{"formula": "Ca3SnH2", "sg": "Cmcm", "xc": "derived from G0W0 from r2SCAN", "calculated G0W0 band gap [eV]": 0.88}
{"formula": "CaLa2GeI4", "sg": "P-3m1", "case": "gap: G0W0, wavelength: 1064, thickness: 500", "xc": "derived from G0W0 from r2SCAN", "calculated G0W0 band gap [eV]": 0.82}
{"formula": "BaThTe4", "sg": "P2_1", "case": "gap: G0W0, wavelength: 1064, thickness: 500", "xc": "derived from G0W0 from r2SCAN", "calculated G0W0 band gap [eV]": 0.39}
{"formula": "Sn2TeSe", "sg": "P2_1/m", "case": "gap: G0W0, wavelength: 1064, thickness: 500", "xc": "derived from G0W0 from r2SCAN", "calculated G0W0 band gap [eV]": 0.43}
{"formula": "La2O2S", "sg": "Amm2", "xc": "derived from G0W0 from r2SCAN", "calculated G0W0 band gap [eV]": 4.37}
{"formula": "NaNbTe2", "sg": "R3m", "case": "gap: G0W0, wavelength: 1064, thickness: 500", "xc": "derived from G0W0 from r2SCAN", "calculated G0W0 band gap [eV]": 0.77}
{"formula": "AlOBr", "sg": "Pmmn", "xc": "derived from G0W0 from r2SCAN", "calculated G0W0 band gap [eV]": 7.03}
{"formula": "BaGaSnH", "sg": "P3m1", "xc": "derived from G0W0 from r2SCAN", "calculated G0W0 band gap [eV]": 0.79}